crystal	space group	system	method	remark	E_form [eV/atom]
FePd6Pt	P4/mmm	-	PET-OMat-S (machine-learned potential)	-	-0.1
YFeO3	R-3c	-	r²SCAN	-	-2.7
tetragonal Ga4Fe3Mn	P4/mmm	-	MACE-MPA-0 (machine-learned potential)	-	-0.1
orthorhombic CaMgSTe	Amm2	-	HSE06	doubtful: it includes the strain energy of another functional's geometry	-1.5
tetragonal CdPt6Sc	P4/mmm	-	r2SCAN+SOC	-	-0.7
monoclinic Bi7PS12	Pm	-	rev-vdW-DF2	-	-0.4
CaIr2Ga2	P4/mbm	-	SCAN	doubtful: it includes the strain energy of another functional's geometry	-0.6
VFeGa	I4mm	-	BLYP	-	0.0
cubic Nb3Sb	Pm-3n	-	PBEsol	-	-0.4
orthorhombic Ni7PdPtFe3	Fmmm	ordered, space group Fmmm, 100% unlike pairs	PET-OMat-S (machine-learned potential)	-	-0.1
V2WMn2	R-3m	-	RPA@r2SCAN	-	-0.1
cubic CoCaNaH6	F-43m	-	r²SCAN	-	-0.5
trigonal Au2Pt4Se3S3	P3m1	-	PBEsol	-	-0.3
Pb2HgS2Cl2	C2/m	-	LDA	doubtful: it includes the strain energy of another functional's geometry	-0.7
tetragonal Rh2Cr	I4/mmm	-	RPA@r2SCAN	-	-0.1
triclinic Ga2AgCuSe4	P1	-	MS1	doubtful: it includes the strain energy of another functional's geometry	-0.4